Computed values

* pristine C54 TiSi2(001), surface Ti atom (bonded to 6 Si, and to C of the adsorbate; 0.1 Å below the adsorbate-free surface's top heavy atom; one of 2 alike) beside reacted CF (split into C (on Si and Ti) and F (on Ti)), surface coverage 0.64 nm⁻²: r²SCAN+rVV10 (remark: the thin slab distorts; the surface is metastable, as it has a lower form; other products may be lower) smallest bond length d(Ti–Si) 2.53 Å, maximum Ti–Si bond length 2.85 Å, r(Ti_surf–C_ads) 2.25 Å